Calculated properties

compound	symmetry	functional	remark	calculated band-gap energy [eV]
TlRuCl$_{6}$	C2/c	HSE	-	0.64
Sr2InAl	Amm2	r²SCAN	-	0.00
C$_{11}$H$_{9}$N$_{3}$O$_{4}$	P2$_{1}$/m	HSE	-	3.92
MnCr2SnO6	R3	r2SCAN+U	-	2.17
doubly ordered perovskite NaHoNiWO$_{6}$	-	HSE	4f levels left out	4.35
Mg$_{2}$PtCu	P4/mmm	r²SCAN	-	0.00
BaSr7Mn3Ti5O24	Cm	HSE	-	1.95
CrFe$_{3}$Sb$_{4}$	P$\bar{3}$m1	r²SCAN	-	0.00
ScFe$_{3}$C	Pm$\bar{3}$m	r²SCAN	-	0.00
Sr2Ir4InSn3	P-4m2	r²SCAN	-	0.00
HfMoFe$_{4}$	F$\bar{4}$3m	r²SCAN	-	0.00
TlCaVS$_{4}$	P2$_{1}$/m	HSE	-	2.28
LaPuCd$_{2}$Sb$_{2}$O$_{2}$	P4mm	HSE	-	1.13
CaLaGa3OS6	P21	HSE	-	3.81
Na$_{4}$TcN$_{3}$	Cc	HSE	-	2.91
LaPt3Sb	I4mm	HSE	-	0.00